1. Ta3CN2 (C2/m, no. 12), uniaxial [100] strain of +1%, laterally clamped: r2SCAN mean distance to the nearest neighbour 2.181 Å
2. FeCo2Pt (P2/m, no. 10), sheared by +3.38% between the [010] and [100] axes: revTPSS density of states within about 0.2 eV of the Fermi level 0.842 states/eV per atom, mean Fermi velocity 3.135 10⁵ m/s, spin polarisation near the Fermi level -61.98 %, largest spin moment on one atom 2.744 μB